W4MoC5 (space group Cm), at 10 GPa / r2SCAN / longest C bond length in the first coordination shell 2.187 Å / volume strain εV -2.390 %
TaNbC2 (space group Cm), -1% uniaxial strain along [001] / PBEsol / longest C bond length in the first coordination shell 2.235 Å / average lateral strain 0.256 %
Nb3CN2 (space group Pmmn) / PBE / longest C bond length in the first coordination shell 2.215 Å
HfZr4C2N3 (space group Cm), -0.8% biaxial strain in the (001) plane / PBE / longest C bond length in the first coordination shell 2.326 Å / perpendicular strain ε⊥ along the (001) normal 0.422 %
NbHf5C6 (space group C2/m), biaxial ε∥ = +2%, (001) plane / r2SCAN / longest C bond length in the first coordination shell 2.357 Å / perpendicular strain ε⊥ along the (001) normal -0.966 %
Co2Fe2BC (space group Pm), -1.5% axial strain in the [100] direction / PBEsol / longest C bond length in the first coordination shell 1.919 Å / average lateral strain 0.646 %
Ti4CN3 (space group Pmmm), 6 GPa / PBEsol / longest C bond length in the first coordination shell 2.114 Å / volume strain εV -1.950 %
Nb2Ti4C3N3 (space group Pm), biaxial ε∥ = -0.8%, (001) plane / r2SCAN / longest C bond length in the first coordination shell 2.172 Å / perpendicular strain ε⊥ along the (001) normal 0.551 %
GeSi6C (space group Pm), +1% biaxial strain in the (010) plane / PBEsol / longest C bond length in the first coordination shell 2.119 Å / perpendicular strain ε⊥ along the (010) normal -0.696 %
WSiC2 (space group Pmn21), biaxial ε∥ = +2.25%, (010) plane / PBEsol / longest C bond length in the first coordination shell 2.107 Å / perpendicular strain ε⊥ along the (010) normal -1.978 %
MoZr3C4 (space group C2/m), +4.5% axial strain in the [001] direction / PBEsol / longest C bond length in the first coordination shell 2.417 Å / average lateral strain -0.951 %
ordered W0.75Mo0.25C (space group Imm2), -1.5% axial strain in the [100] direction / PBEsol / longest C bond length in the first coordination shell 2.196 Å / average lateral strain 0.345 %
SnSi3C2Ge2 (space group Pm), 5 GPa / r2SCAN / longest C bond length in the first coordination shell 1.945 Å / volume strain εV -4.178 %
SiC (space group Imm2), biaxial ε∥ = -4.5%, (001) plane / PBE / longest C bond length in the first coordination shell 1.580 Å / perpendicular strain ε⊥ along the (001) normal 2.759 %
W8SiCN6 (space group Fmm2), -2% uniaxial strain along [100] / PBEsol / longest C bond length in the first coordination shell 2.396 Å / average lateral strain 0.671 %
ZrTa2WC4 (space group Cmmm), +2% biaxial strain in the (010) plane / PBE / longest C bond length in the first coordination shell 2.345 Å / perpendicular strain ε⊥ along the (010) normal -0.597 %
TaSi2C3 (space group Imm2), +2% biaxial strain in the (001) plane / rev-vdW-DF2 / longest C bond length in the first coordination shell 1.827 Å / perpendicular strain ε⊥ along the (001) normal -1.224 %
Hf2ZrC3 (space group Cmcm), -2.4% biaxial strain in the (001) plane / PBE (remark: doubtful) / longest C bond length in the first coordination shell 2.360 Å
Mo6C5 (space group C2/m), +2% axial strain in the [100] direction / PBEsol / longest C bond length in the first coordination shell 2.206 Å / average lateral strain -0.513 %
MnNbC (space group Pnc2), +3.6% axial strain in the [001] direction / PBEsol / longest C bond length in the first coordination shell 2.143 Å / average lateral strain -0.829 %
ordered W0.25Mo0.75C (space group Imm2) / PBEsol / longest C bond length in the first coordination shell 2.191 Å
SrC2N2S2 (space group C2/c), -2.4% axial strain in the [010] direction / PBEsol / longest C bond length in the first coordination shell 1.188 Å / average lateral strain 1.049 %
Nb2TaCO2 (space group Cm), +1% axial strain in the [010] direction / PBE / longest C bond length in the first coordination shell 2.290 Å / average lateral strain -0.251 %
FeC2N2S2 (space group P-1), biaxial ε∥ = -0.8%, (001) plane / rVV10 / longest C bond length in the first coordination shell 1.175 Å / perpendicular strain ε⊥ along the (001) normal 0.657 %